DFT results

[GGA-PBEsol] Li3OsO4 (space group #12) (remark: not the ground state): net moment = 0.25 μB per atom
[BLYP] BaRuIrGe2 (space group #119), (100)-oriented surface, 17.1 Å film: density of states within about 0.2 eV of the Fermi level = 0.482 states/eV per atom
[vdW-DF3-opt2] Ga5AlAs3Sb3 (space group #156), neutral arsenic-on-gallium antisite (As(Ga)) (site 3 of 5), 48-atom cell, from the pure elements (remark: doubtful: it includes the strain energy of another functional's geometry): defect formation energy = 1.45 eV
[GGA-PBEsol] V5Ga2Si (space group #69), neutral silicon vacancy (Vac(Si)), 32-atom cell: density of states within about 0.4 eV of the Fermi level = 0.726 states/eV per atom
[r²SCAN] Ca3HfSn2N6 (space group #12): volume = 13.1 Å³ per atom
[GGA-PBEsol] La2RuFeSi4 (space group Amm2): density of states within about 0.4 eV of the Fermi level = 0.586 states/eV per atom
[SevenNet-0 (machine-learned potential)] Sc3MnAl3Si2 (space group P-62m) (remark: not the ground state): shear modulus (Hill average) = 40.21 GPa, Young's modulus (Hill average) = 106.8 GPa, elastic constant C11 = 153.2 GPa, elastic constant C12 = 89.30 GPa, elastic constant C13 = 78.11 GPa, elastic constant C33 = 138.8 GPa
[r²SCAN] Mn3GeSn2 (space group P6/mmm), Mg substituting for Sn, 1 in 12: substitution energy = 0.49 eV
[HSE] Ca2Pt3AlGe4 (space group #115), neutral calcium self-interstitial (Ca(i)), 30-atom cell: density of states within about 0.4 eV of the Fermi level = 0.283 states/eV per atom
[PBEsol+SOC] Ru4Co, (0001) film, about 11 Å thick ({111} on the underlying cubic axes): work function = 5.00 eV
[r²SCAN] In5GaP4Sb2 (space group #8): lattice constant a = 15.91 Å, lattice constant b = 4.251 Å, lattice constant c = 10.20 Å
[HSE] Ca3Cu8Ga3 (space group P-1), neutral Cu-on-Ca antisite (15-fold site), 28-atom cell, from the pure elements (remark: doubtful: it includes the strain energy of another functional's geometry): defect formation energy = 1.23 eV
[CHGNet 0.3.0 (machine-learned potential)] LiUO3 (space group R3c), (11-20) surface, 8.1 Å film: surface energy = 0.74 J/m²
[GGA-PBEsol] WRu3Al2, (110)-oriented slab, about 8 Å thick ({110} on the underlying cubic axes): density of states within about 0.2 eV of the Fermi level = 0.664 states/eV per atom
[r²SCAN] magnesium orthovanadate (space group #166), tin atom occupying a vanadium lattice site (Sn(V)), 1 in 4: net spin moment of the cell = 1 μB, largest spin moment on one atom = 0.292 μB
[HSE] Ti4AuZnC2 (space group P-6m2), (11-20) surface, 4.5 Å film: calculated band gap = 0.00 eV
[vdW-DF-C09] La2C2N4O (space group C2/c), Br substituting for O, 1 in 6 (remark: doubtful: it includes the strain energy of another functional's geometry): substitution energy = 5.56 eV
[r²SCAN+rVV10] CoCuAl2 (space group #67): energy of formation = -0.36 eV per atom
[DSH] Rb2SSe2 (space group #36): calculated band gap = 2.72 eV
[r²SCAN+D3(BJ)] CuAsSe2 (space group Pnma): lattice constant a = 6.175 Å, lattice constant b = 3.810 Å, lattice constant c = 14.73 Å, density = 5.681 g/cm³, mean distance to the nearest neighbour = 2.374 Å, mean spacing of the layers = 7.364 Å
[r²SCAN+rVV10] Ni3Ti-type TiPd3, platinum atom occupying a titanium lattice site (Pt(Ti)) (site 1 of 2), 1 in 12 (remark: doubtful): substitution energy = 2.56 eV
[GGA-PBEsol] Y3Lu3Ru4Ni2 (space group #139): density of states within about 0.4 eV of the Fermi level = 0.549 states/eV per atom, shear modulus (Hill average) = 53.65 GPa, Young's modulus (Hill average) = 140.1 GPa, highest zone-centre vibration of the computed cell = 203.2 cm⁻¹, energy of mixing from Y3Ru2Ni and Lu3Ru2Ni in the P4/mmm structure = 5.172 meV/atom, Poisson's ratio (Hill average) = 0.305
[r²SCAN+rVV10] La2FeSnO6 (space group #148), neutral tin vacancy (V(Sn)), 40-atom cell, from the pure elements (remark: not the ground state): defect formation energy = 0.40 eV
[r²SCAN+D3(BJ)+SOC] ScTa3Nb5 (space group Imm2) (remark: doubtful: it includes the strain energy of another functional's geometry): energy of formation = 0.08 eV per atom
[SG4] PtAu (space group #129), neutral nitrogen interstitial (N(i)), 36-atom cell, Pt-rich (remark: doubtful: it includes the strain energy of another functional's geometry): defect formation energy = 2.59 eV
[r²SCAN+D3(BJ)] ZrTi2Nb2N5 (space group I4mm), (110) surface, 4.4 Å film: calculated band gap = 0.00 eV
[HISS] Hf3NbN4 (space group R-3m), (11-20) surface, 4.7 Å film: calculated band gap = 0.00 eV
[r²SCAN] Nb8RhCo2Sb4 (space group #121), neutral cobalt vacancy (V(Co)), 30-atom cell: mean outward shift of the defect site's first shell of neighbours = -0.052 Å, largest shift of a host atom = 0.121 Å
[HSE] BaAg2SiSe2Te2 (space group #5), (100)-oriented surface, 7.3 Å film: electron affinity = 3.32 eV
[GGA-PBEsol] copper molybdate-III (space group #2) (remark: not the ground state; doubtful: two programs disagree under PBEsol): net moment = 0.15 μB per atom
[SOGGA11] InGa5Sb6 (space group #1), lead atom occupying an indium lattice site (Pb(In)), 1 in 4: calculated gap between filled and empty levels = 0.000 eV
[HSE] GdGa2 (space group #191), (11-20)-oriented surface, 8.4 Å film: net moment = 2.52 μB per atom